Computed values

formula & space group & case & method & remark & result \\
\hline
CrNaO$_{2}$ & R-3m & external pressure of 10 GPa & vdW-DF-cx & - & max. atomic spin moment m$_{s}$ 2.794 μ_B \\
Ti6C5N & C2/m & - & LDA & - & ΔH$_{f}$ -1.2 eV/atom \\
WReO$_{6}$ & - & sheet, +4.8% equibiaxial in-plane strain & r2SCAN & doubtful & average DOS within approximately ±0.2 eV of the Fermi level 0.186 states/eV per atom \\
SnPbO$_{2}$ & P4mm & (001) in-plane biaxial strain of -4.5% & HSE06 & - & calculated E$_{g}$ (direct) 2.434 eV \\
MnCoNi & P3m1 & - & MEAM (force field) & - & elastic tensor component C$_{44}$ 58.84 GPa; Poisson's ratio (Voigt–Reuss–Hill average) 0.330; speed of sound (longitudinal, polycrystalline) 5.722 km s⁻¹; isotropic aggregate V$_{S}$ 2.881 km s⁻¹; θ$_{D}$^el 427.6 K \\
MgSiNi$_{3}$ & Pm-3m & - & PBE & without LO-TO splitting & highest phonon wavenumber at q = 0 (without LO–TO splitting) 524 cm-1 \\
CsRbPb$_{2}$I$_{6}$ & P4/mmm & - & RPBE & - & direction-averaged hole mass m$_{h}$ (harmonic mean) 0.127 mₑ \\
CdHgIn$_{2}$Al$_{2}$O$_{8}$ & Pm & (001) in-plane biaxial strain of -2.4% & SCAN & doubtful & direction-averaged hole mass m$_{h}$ (harmonic mean) 2.495 mₑ \\
Hg$_{5}$Se$_{4}$Te & I-4m2 & uniaxial strain ∥ [001]: -3%, transverse dimensions constant & r2SCAN & - & energy relative to the unstrained structure 5.070 meV/atom; applied uniaxial stress (σ > 0 for tension) -1.737 GPa \\
Al$_{2}$Ge$_{4}$O$_{11}$ & P-1 & - & PBEsol+D3(BJ) & doubtful: it includes the strain energy of another functional's geometry & ΔH$_{f}$ -2.0 eV/atom \\
SrLaGaO$_{4}$ (strontium lanthanum gallate) & I4mm & - & PBE0@PBE & - & calculated E$_{g}$ (direct) 6.200 eV \\
AgLi$_{2}$N & P4/mmm & - & PBEsol & - & ΔH$_{f}$ -0.1 eV/atom \\
Hf3W3C5 & Cm & - & PET-OMat-S (machine-learned potential) & - & V/N 12 Å3/atom \\
Ca$_{3}$P$_{4}$ & Fdd2 & - & PET-OMAD-S+D3(BJ) (machine-learned potential) & - & G$_{VRH}$ 33.17 GPa; polycrystalline Young's modulus (Hill) 84.04 GPa; Poisson's ratio (Voigt–Reuss–Hill average) 0.267; speed of sound (longitudinal, polycrystalline) 6.073 km s⁻¹; isotropic aggregate V$_{S}$ 3.425 km s⁻¹; θ$_{D}$^el 414.6 K \\
Mo2S3Se & P21/m & +0.5% uniaxial strain along [010] & optB88-vdW & - & direction-averaged hole mass m$_{h}$ (harmonic mean) 0.760 mₑ \\
MoC (molybdenum monocarbide) & P6$_{3}$mc & - & PBEsol & - & average DOS within approximately ±0.2 eV of the Fermi level 0.423 states/eV per atom \\